DFT results

[PET-OMAD-S (machine-learned potential)] monoclinic Mg2IrZn2 in C2/c: bulk modulus = 91 GPa
[BEEF-vdW] rhombohedral Hf3Cu2Al7 in R-3m (remark: doubtful: it includes the strain energy of another functional's geometry): formation energy = -0.34 eV/atom
[SevenNet-0 (machine-learned potential)] monoclinic Ti2Pd5 in C2/c: lowest optical phonon at the zone centre (negative if imaginary) = 53.21 cm⁻¹
[r²SCAN] CaNbB4 in P6/mmm, (11-20) surface, 7.7 Å film: work function = 3.47 eV
[GGA-PBEsol] rhombohedral Cu6Zn in R-3, (10-11) surface plane, slab thickness = 12.7 Å: density of states within about 0.2 eV of the Fermi level = 0.313 states/eV per atom
[r2SCAN+SOC] tetragonal Ba4AgIn in P4/mmm, Pb incorporated on the Ag sublattice, on 1 of 4 sublattice sites: density of states within about 0.4 eV of the Fermi level = 0.894 states/eV per atom
[GGA-PBEsol] Sr2ZnNBi in P21/m: lowest optical phonon at the zone centre (negative if imaginary) = 46.63 cm⁻¹
[HISS] orthorhombic VRh2Pt in Ama2, (100) surface plane, slab thickness = 6.5 Å (remark: doubtful: it includes the strain energy of another functional's geometry): surface energy = 2.36 J/m2
[GGA-PBEsol] tetragonal Ti2CrSi2 in P4/mbm: density of states within about 0.4 eV of the Fermi level = 0.614 states/eV per atom, highest zone-centre vibration of the computed cell = 498.2 cm⁻¹
[r²SCAN] rhombohedral dibarium nitride (Ba2N) in R-3m, (10-11) surface plane, slab thickness = 16.8 Å: mean distance to the nearest neighbour = 2.671 Å, distance between the film's outermost nuclei = 15.35 Å, shortest distance between two atoms = 2.568 Å
[vdW-DF3-opt1] trigonal molybdenum hemicarbide (Mo2C) in P-31m, Ge incorporated on the C sublattice (site 2 of 2), on 1 of 9 sublattice sites: density of states within about 0.4 eV of the Fermi level = 0.668 states/eV per atom
[HSE06] Sr2ZnPBi in P21/m, (010) surface, 6.7 Å film: mean distance to the nearest neighbour = 2.672 Å, distance between the film's outermost nuclei = 5.946 Å, shortest distance between two atoms = 2.208 Å
[rMS-RPBEl] orthorhombic Co3Ni3Cu10 in Cmmm (remark: doubtful: it includes the strain energy of another functional's geometry): formation energy = 0.09 eV/atom
[LDA] tetragonal Cs2SnCl4Br2 in I4/mmm, (100) surface plane, slab thickness = 7.5 Å: ionization potential = 6.91 eV
[GGA-PBEsol] PbGe2Br6, neutral Br vacancy (next to 2 Ge and 1 Pb) in a sheet, supercell of 27 atoms: electron affinity = 4.73 eV
[GGA-PBEsol] orthorhombic Zr5TiBSb2 in Amm2: density of states within about 0.4 eV of the Fermi level = 0.530 states/eV per atom, energy of mixing from Ti6BSb2 and Zr6BSb2 in the P-62m structure = -6.237 meV/atom